Simulation summary

compound  system  method  remark  in-plane (⊥ c) lattice thermal conductivity at room temperature [W m⁻¹ K⁻¹]  κph(300 K) along c [W m⁻¹ K⁻¹]
4H-SiC  substitutional tantalum on the silicon site, 4H polytype, quasi-cubic (k) Si site, charge +1, no free-carrier scattering, 1e20 defects/cm³  HSE06 (partly with r²SCAN force constants) + T-matrix and Boltzmann transport  the same calculation in r2SCAN missed its lab check on dopants that give free carriers; the defect's scattering is probably a little low; from a small supercell, whose images affect the defect strongly  144  125